DFT results

When nitrogen incorporated in place of oxygen in the amorphous InGaZnO4 network (at an O site originally bonded to In at 2.06 Å, Zn at 2.16 Å, In at 2.21 Å, In at 2.24 Å, Fermi level at the conduction band minimum, against ½N2 and ½O2) is calculated with HISS (remark: a learned potential made the glass; not checked against measurements, and a related check on crystals missed; one site in one model; includes a lasting rearrangement of the glass), the defect formation energy, q = -1 is 3.60 eV.
When Si atom adsorbed on Mo(110) at a C precoverage of 12.5 nm⁻² (1.12 nm² cell) is calculated with RPBE//rev-vdW-DF2 (remark: the same calculation in rev-vdW-DF2 missed its lab check on clean surfaces; the surface itself rearranges; the layer rearranges into a lower form than its reference; the layer has a lower arrangement that the search missed; may include a further rebuilding of the surface), the ΔEf [SiH4(g)/H2(g) reference] is -1.51 eV and the change in adsorbate binding energy from the clean surface (positive = weakened, negative = strengthened) is -0.62 eV.
When the CH3C(CH2)C(CH3)CH3 adsorbate on Ru(0001) is calculated with r2SCAN+rVV10//rev-vdW-DF2 (remark: the same calculation in rev-vdW-DF2 missed its lab check), the ΔEf [CH4(g)/H2(g) reference] is 3.52 eV.